We ran PBE+D3(BJ) on Hg3Zn3Se3Te2S (space group #157) and found that its formation enthalpy is -0.33 eV per atom.